crystal & space group & theory & remark & enthalpy of mixing ΔH$_{mix}$ from the Pm end members Ti$_3$NiSi$_4$ and Hf$_3$NiSi$_4$ [meV/atom] \\
\hline
HfTi2NiSi4 & Pm & MS2 & doubtful: it includes the strain energy of another functional's geometry & 29.20 \\